compound & space group & case & functional & result \\
\hline
Hf1 Lu2 Se5 & No. 12 & temperature: 300 & Boltzmann equation in PET-MAD, on a structure that the potential relaxed and DFT didn't & proportion of lattice thermal conductivity due to interband phonon tunnelling at 300 K (Boltzmann transport, machine-learned interatomic potential) 3.00 %; four-phonon scattering fraction for heat-carrying phonons at 300 K (BTE, MLIP) 9.0 %; phonon MFP at 50% of cumulative κ_L at 300 K from the Boltzmann transport equation with an MLIP 59.8 nm; BTE-calculated a-axis lattice thermal conductivity κ_L at T = 300 K using a machine learning potential (MLP) 1.53 W/(m K); b-axis lattice thermal conductivity at 300 K (machine-learned interatomic potential, phonon BTE) 4.77 W/(m K); c-axis lattice thermal conductivity at 300 K from the Boltzmann transport equation with a machine-learned potential 3.06 W/(m K) \\
orthorhombic ZnSiN2 & Pna21 & - & r2SCAN & atomic volume 10.3 Å3/atom \\